Simulation summary

At the HISS level, a vacancy of O next to interstitial H in HfZrO4 (Pc) (on the O site with 2 Hf + 1 Zr neighbours at a mean 2.11 Å, net spin 1 μB at charge +2 and 0 μB at charge +1, in a metastable form at charge +1) (remark: one charge is never the lowest (negative U); the pair isn't bound at some charges; this method missed its lab check) shows a (2+/+) level relative to the valence band maximum of 4.75 eV and a (2+/+) level's depth below the conduction band minimum of 1.75 eV.
At the DD-r2SCAN level, a F interstitial defect adjacent to a Si-on-C antisite defect in 4H-carborundum (in its lowest form at each charge) (remark: its two charges lie on unlike sites or axes; not checked against measurements) shows a (+/-) level relative to the valence band maximum of 1.68 eV, a dε(+1/-1)/dP, referenced to the VBM of 5 meV/GPa and a shift per unit pressure of the (+1/-1) trap depth measured from the conduction band edge, EC − ET of -2 meV/GPa.